First-principles data

When Y2Mn2O7 [Fd-3m] (spins alternating (001) planes) is calculated with GGA-PBEsol, the theoretical band gap is 0.80 eV.

When Na4O3Sn [Cc, monoclinic] is calculated with MACE-MPA-0 (machine-learned potential), the cell volume per atom is 17.3 Å^3/atom.

When ordered Ga0.5Al0.5Sb [Cm, monoclinic] (Cm-ordered, unlike-pair fraction 39%) is calculated with GGA-PBE, the total energy with respect to the Cm configuration with 56% unlike-atom pairs is -0.718 meV atom⁻¹.

When MoReTe4 [P-6m2, hexagonal] is calculated with r2SCAN+rVV10 (remark: doubtful: the cell isn't fully relaxed), the cell volume per atom is 26.1 Å^3/atom.